SiClF3 adsorbed on Si-terminated tetragonal WSi2(112) precovered with 9.6 F per nm², 1.24 nm² cell
functional: rev-vdW-DF2
remark: the surface itself rearranges; may include a further rebuilding of the surface
maximum F-Si bond length within the adsorbate: 1.59 Å
internal Si-Cl bond length of the adsorbate: 2.01 Å